Calculated properties

## single Fe atom on freestanding pristine monolayer HfSe2 in the 1T phase
HSE06+rVV10 on r2SCAN+rVV10 geometries results
remark: not checked against measurements
energy barrier for passing through the monolayer from the landing site: 2.41 eV

## bare Ru(0001), surface Ru atom (bonded to 9 Ru, and to F of the adsorbate; level with the adsorbate-free surface's top heavy atom; one of 3 alike) beside intact adsorbed TaF5, coverage 0.99 per nm²
r2SCAN ΔSCF on r2SCAN+rVV10 geometries results
remark: its lab check passed, but had no case like this
Fermi-referenced Ru 3d5/2 XPS binding energy calibrated to a single measured peak: 279.80 eV
ruthenium 3d5/2 core-electron binding energy shift (ΔCEBE) from the same level in the substrate: -0.19 eV
initial-state part of BE(Ru 3d5/2) − BE(substrate Ru 3d5/2): -0.12 eV
final-state (screening) contribution to the Ru 3d5/2 binding energy shift from the substrate line: -0.07 eV

## α-cristobalite SiO2(101) with single silanols (one OH per surface Si) at 4.9 per nm², reaction O-SiMe3* + MoO2Cl2 → O-MoO2Cl* + SiMe3Cl (inhibitor's displacement; following O-H* + SiMe3(NMe2) → O-SiMe3* + HNMe2; the grafted Si is bonded to one O of the surface), 1.63 nm² slab cell
ωB97M-V//r2SCAN+rVV10 results
remark: not checked against measurements
ΔE_ads before reaction (negative if bound): -0.69 eV
reaction energy after desorption of the gaseous product, relative to the separated reactants: 0.18 eV
reaction energy ΔE, separated reactants → adsorbed products (before desorption): -0.41 eV
product desorption energy: 0.59 eV

## β-Si3N4, Be substituting for Si, q = -2, defect density 1×10²⁰ cm⁻³, without phonon-carrier scattering, orientational average
PBEsol (partly with r2SCAN force constants) + T-matrix and Boltzmann transport results
remark: the same calculation in r2SCAN missed its lab check on dopants that give free carriers; the defect's scattering is probably a little low; the change in the bonds probably reaches beyond the atoms calculated; this method makes the pure crystal's conductivity far too high; a defect's relative effect may be much too large
κL reduction at 300 K: 20 %

## H at an interstitial site in low-density amorphous InGaZnO4, ρ = 5.53 g cm⁻³, realization no. 6 of the 168-atom cell
HSE06 results
remark: a learned potential made the glass; the activation energy is too high, to judge by measurements
long-range Em from the lowest-energy site in the +1 charge state: 1.35 eV

## HCN(a) → CN(a) + H(a) on the Si-terminated (111) face of CoSi2
rev-vdW-DF2 results
d(C–H) at the transition state for the bond being cleaved: 1.62 Å
ν_imag of the transition state (magnitude, slab frozen): 1007 cm-1
Q_ads^TS (Bader, net): -1.71 e
ZPE difference between transition state and initial state: -0.16 eV

## K solute at the Σ5(310)[001] STGB in fcc Au, 0.54 nm² per solute atom
PBEsol results
remark: only its sign in r2SCAN was checked against measurements
Rice-Wang strengthening energy per solute atom (positive = strengthening, negative = embrittling), solute in its most stable site on either fracture surface: -1.65 eV

## clean (100)-oriented TiN surface, reaction MoCl5 → MoCl4* + Cl* at a full inhibitor layer of acetylacetone (enol) (bound by Hacac → C5H7O2* + ½ H2; 3.4 per nm²), less one molecule per cell,, 10 Pa gas pressure, 1.78 nm² cell
transition-state theory on optB88-vdW//r2SCAN+rVV10 results
remark: not checked against measurements; an unconfirmed saddle; with estimated vibrations
Arrhenius Ea of the reaction from the adsorbed state at 400 °C: 0.39 eV
log10(k/s⁻¹) from the adsorbed state at 400 °C: 10.3
log10 kr (reverse reaction, kr in s⁻¹) at 400 °C: -3.2
log10 of the reaction probability at 400 °C: 0.0